| compound | system | theory | remark | wavenumber ν̃ of the lowest of three localised oxygen vibrations in a static lattice [cm-1] | second lowest of the three O normal-mode frequencies in a rigid host [cm-1] | O vibrational frequency (highest of three modes, frozen lattice) [cm-1] |
|---|---|---|---|---|---|---|
| oxygen interstitial in the subsurface region of Ru(0001) | least strongly bound atom of the O adlayer (10.5 nm⁻², 6 per cell), lowest-energy site at a depth of 2.15 to 4.3 Å, other adatoms remaining on the surface | rev-vdW-DF2 | - | 598 | 601 | 727 |
| atomic O on the TiN(100) surface | O coverage 9.8 atoms/nm² (7 per cell), most weakly bound adatom at its most stable site, the rest staying adsorbed | rev-vdW-DF2 | metastable, as a structure with a displaced host atom lies over 1 eV lower | 159 | 177 | 893 |